Calculated properties

| compound | symmetry | theory | energy of mixing ΔE_mix (reference states: RuAl and PtAl, both in space group Pm-3m) [meV/atom] |
|---|---|---|---|
| Ru5Pt3Al8 | Pm-3m | DFT-r2SCAN | -146.1 |
| Ru3Pt5Al8 | Pm-3m | DFT-r2SCAN | -81.30 |